Computed values

When Zr4PdN2 in Cmcm is calculated with r2SCAN, the bulk modulus is 186 GPa.

When Ca5Pb9MnSi9O33 in P-6 is calculated with r²SCAN+U, the bulk modulus is 48 GPa.

When hP16-WB3 is calculated with r2SCAN, the bulk modulus is 299 GPa.

When Pd4PtSn10 in R-3m is calculated with r2SCAN, the bulk modulus is 94 GPa.

When Y3RhPt2Zn3 in P-62m is calculated with r2SCAN, the bulk modulus is 109 GPa.

When TiNi3 in P63/mmc is calculated with r2SCAN, the bulk modulus is 214 GPa.

We ran r2SCAN on Ti3SbN in Cmcm and found that its bulk modulus is 152 GPa.

When C18H16MnN5O4 in P-1 is calculated with r²SCAN+rVV10, the bulk modulus is 16 GPa.

When C21H19N3O4 in P1 is calculated with r²SCAN+rVV10, the bulk modulus is 13 GPa.

When Hf3Mo2Au in P4/mmm is calculated with r2SCAN, the bulk modulus is 162 GPa.

We ran r2SCAN on SrPt2S4 in P21/m and found that its bulk modulus is 57 GPa.

When CaAgF4 in I41/a is calculated with r2SCAN, the bulk modulus is 67 GPa.

We ran r²SCAN+rVV10 on Hg2CdSeS2 in Cmc21 and found that its bulk modulus is 59 GPa.

When TmCuAl in P-62m is calculated with r2SCAN, the bulk modulus is 95 GPa.

When Ba4Zn3Ga5 in P-6m2 is calculated with r2SCAN, the bulk modulus is 38 GPa.

We ran r2SCAN on Ca2Ir2GaSi in P4mm and found that its bulk modulus is 77 GPa.